{"compound": "substitutional Sb impurity at a lattice site 0.3 Å beneath the (10-11) surface of Ru", "method": "rev-vdW-DF2", "height of Sb above the clean surface's top atoms [Å]": 0.32, "displacement of Sb from the lattice site [Å]": 0.62, "distance from Sb to the nearest Ru [Å]": 2.66, "Bader charge of Sb [e]": 0.23, "largest displacement of a host atom [Å]": 0.10}
{"compound": "clean AlN(11-20) surface", "system": "reaction GaCl3(g) → GaCl2* + Cl* (dissociative adsorption; GaCl2 goes to the Al atom and Cl to the N atom) at two bonded surface atoms (bare Al and bare N), 1.07 nm² surface cell", "method": "r2SCAN+rVV10", "remark": "this method missed its lab check on barriers; other bonds change too", "reverse barrier [eV]": 0.45}
{"compound": "WSi2", "space_group": "I4/mmm", "system": "dissolved Re, rich limits set by the pure elements or spontaneous vacancies, ignoring other compounds", "method": "RPBE on r2SCAN geometries", "remark": "the same calculation in r2SCAN missed its lab check; may not be converged with the cell's size; this route is in doubt", "equilibrium activation energy of diffusion by W vacancies, from its most stable site (W-rich) [eV]": 9.25, "equilibrium activation energy of diffusion by W vacancies, from its most stable site (Si-rich) [eV]": 8.34}
{"compound": "free-standing (001) slab of polar orthorhombic (Pca21) Hf0.5Zr0.5O2 with 6 cation layers", "system": "polar c axis, alternate Hf and Zr layers, 1 × 2 in-plane cell, OH⁻/H⁺ passivation (2 of each, OH⁻ on the positive face, H⁺ on the negative face), 2 In-for-Hf substitution and 1 O vacancy per 53 Å² cell, dopants in the outermost cation plane at the negative face", "method": "r2SCAN+rVV10", "remark": "not checked against measurements; includes a lasting rearrangement of the host; sensitive to the arrangement of H; the k-mesh can miss a band edge", "ionisation energy (polarization's positive face) [eV]": 6.60, "ionisation energy (polarization's negative face) [eV]": 5.68, "electron affinity (polarization's positive face) [eV]": 3.50, "electron affinity (polarization's negative face) [eV]": 2.58, "calculated band gap (counting any surface states) [eV]": 3.10}
{"compound": "silylation channel of the gas-phase Ti(CH3)Cl3 + SiH2Cl2 reaction leading to Ti(SiHCl2)Cl3 + CH4", "method": "PW6B95-D3(BJ)//ωB97X-D3(BJ)", "remark": "not checked against measurements", "reaction enthalpy at 298 K [kJ/mol]": -7.5}
{"compound": "3R-MoS2", "space_group": "R3m", "system": "Sn on S's site, on the 3a site with 3 Mo neighbours at a mean 2.40 Å", "method": "DD-RSH-CAM", "classical barrier to nonradiative capture (electron capture at charge 0) [eV]": 1.22}
{"compound": "wurtzite ZnO", "space_group": "P63mc", "system": "Li on Zn's site next to S on O's site, charge 0, spin 1/2, about Cs symmetry, nucleus: O with 1 Li at 1.87 Å and 3 Zn at 1.94 to 1.95 Å, 3.19 Å from the atom with the most spin, mean of 2 alike", "method": "PBEsol on HSE06 geometries", "remark": "this charge is never the stable one", "isotropic ¹⁷O hyperfine coupling a [MHz]": -5.30, "axial ¹⁷O hyperfine coupling b (A∥ = a + 2b) [MHz]": -8.12, "quadrupole coupling eQVzz/h of ¹⁷O [MHz]": 2.93, "net spin on the atom (in its Voronoi cell) [electrons]": 0.051}
{"compound": "elemental silicon", "system": "Au–Na defect pair (Au_Si–Na_i), charge +1, spin 1/2, about Cs symmetry, nucleus: Si with 4 Si at 2.35 to 2.47 Å and 1 Na at 2.77 Å, 4.46 Å from the atom with the most spin, mean of 2 alike", "method": "DD-PBE0 on HSE06 geometries", "remark": "the ground state is unsure", "net spin on the atom (in its Voronoi cell) [electrons]": 0.016}
{"compound": "ordered Hf0.5Zr0.5O2", "space_group": "Pc", "system": "La–Si defect pair (LaZr–SiHf), polar o-phase, Hf/Zr on alternating (001) planes, q = -1, defect point group C1", "method": "DFT-r2SCAN", "mean distance from Si to 4 O neighbours (for the defect's Si) [Å]": 1.678, "net spin moment [μB]": 0}
{"compound": "oxidation by aqueous ClO⁻ of the Si-Si bond at a (100)-like SiF2-Si edge site of the H-terminated Si10 cage model of silicon", "system": "oxidation in a single elementary step, 1 molar etchant, 3 more waters included explicitly", "method": "LC-ωPBE-D3(BJ)/SMD//B3LYP-D4", "remark": "this method missed its lab check; rough, as its top isn't a saddle; only the oxidant's O transfer was searched, and its Cl transfer may be much faster", "Gibbs energy barrier at 25 °C (largest rise from the reactants or any minimum reached first) [kJ/mol]": 42.8, "log10 of the Eyring rate per bond in s⁻¹ (25 °C, 1 mol/L of etchant)": 5.3}
{"compound": "gas-phase reaction AlCl3(py) → AlCl3 + pyridine", "system": "py: pyridine", "method": "a collision-limit estimate on r2SCAN-D4//PBE0-D3(BJ)", "remark": "not checked against measurements", "log10 of an upper bound on the high-pressure rate constant in s⁻¹ (200 °C)": -0.5, "log10 of an upper bound on the high-pressure rate constant in s⁻¹ (300 °C)": 2.8}
{"compound": "Sn_Ga with added F near the a-Al2O3/a-InGaZnO4 interface", "system": "6.9 Å into the a-InGaZnO4 from interface 1", "method": "DFT-HSE06", "remark": "one site in one model; includes a wider rearrangement of the stack; not checked against measurements", "binding energy (positive if bound) relative to interstitial F 6.3 Å into the amorphous InGaZnO4 (Fermi level at the VBM of amorphous InGaZnO4) [eV]": 0.23, "binding energy (positive if bound) relative to interstitial F 6.3 Å into the amorphous InGaZnO4 (Fermi level at mid-gap of amorphous InGaZnO4) [eV]": 0.23}